Calculated properties

Formula & System & Functional & Remark & Result \\
\hline
V_O–N complex near the a-HfO$_2$/a-InGaZn$_4$O$_7$ interface & at a depth of 2.7 Å in amorphous InGaZn$_4$O$_7$ from interface 1 & r2SCAN & one site in one model; includes a wider rearrangement of the stack; a lower state of another sort isn't counted; a lower structure may be missing; the passivant doesn't stay bonded at the defect; an unsure charge correction; its depth differs with its charge; not checked against measurements & energy required to remove the N atom to a free atom, with the Fermi level at the VBM of amorphous InGaZn$_4$O$_7$ 6.03 eV; binding energy of N relative to a free N atom (positive if bound), Fermi level at midgap of amorphous InGaZn$_4$O$_7$ 4.05 eV \\
model 3 of an N-containing O vacancy near the interface of SiO$_2$ on Si(001) & at a depth of 5.6 Å in amorphous SiO$_2$ from interface 1 & HISS & one site in one model; not checked against measurements & binding energy of N relative to a free N atom (positive if bound), charge state 0 before and after binding 5.78 eV; binding energy relative to an isolated N atom with the Fermi level at Si midgap (positive = bound) 6.36 eV; E$_b$ vs. free N atom (E$_F$ = E$_C$ of Si, positive if bound) 7.07 eV \\
V_As + N near the Al$_2$O$_3$/In$_{0.5}$Ga$_{0.5}$As(001) interface with cation termination & 2.0 Å into In$_{0.5}$Ga$_{0.5}$As from interface 1 (cation-terminated top (001) face of In$_{0.5}$Ga$_{0.5}$As, in contact with Al$_2$O$_3$) & r2SCAN & one site in one model; includes a wider rearrangement of the stack; not checked against measurements & binding energy of N relative to a free N atom (positive if bound), charge state 0 before and after binding 5.47 eV; energy cost of removing the bound N as a free atom with the Fermi energy at the valence band edge E$_v$ of In$_{0.5}$Ga$_{0.5}$As 5.04 eV; binding energy relative to an isolated N atom with the Fermi level at midgap of In$_{0.5}$Ga$_{0.5}$As (positive = bound) 5.14 eV; E$_b$ vs. free N atom (E$_F$ = E$_c$ of In$_{0.5}$Ga$_{0.5}$As, > 0 if bound) 5.23 eV \\
V_O–N complex near the a-HfO$_2$/a-In$_2$O$_3$ interface & at a depth of 2.4 Å in amorphous In$_2$O$_3$ from interface 1 & HSE06 & one site in one model; a lower structure may be missing; includes a wider rearrangement of the stack; not checked against measurements & energy required to remove the N atom to a free atom, with the Fermi level at the VBM of amorphous In$_2$O$_3$ 7.40 eV; binding energy of N relative to a free N atom (positive if bound), Fermi level at midgap of amorphous In$_2$O$_3$ 4.34 eV \\